cubic SrTiO3 (Pm-3m) with La on 3.7% of the Sr sites (6.2×10²⁰ cm⁻³), periodic array of neutral dopants, at the undoped r2SCAN lattice, no spin-orbit coupling by r²SCAN (remark: not checked against measurements; forms that distort the whole host were lower) => electron–dopant scattering potential (rms matrix element × cell volume) for states 0.54 Å⁻¹ apart and 0.04 eV from the band edge 2 eV Å³